First-principles data

formula; system; theory; remark; shortest bond from adsorbate N to surface W [angstrom]; largest change in d(N–H) from the free to the adsorbed molecule [angstrom]
NH₂ adsorption on the pristine WC(0001) slab with W termination; associative (non-dissociative) adsorption at 1.14 nm⁻²; r2SCAN+rVV10; at best metastable, as a reacted form is lower in r2SCAN+rVV10; 2.14; 0.007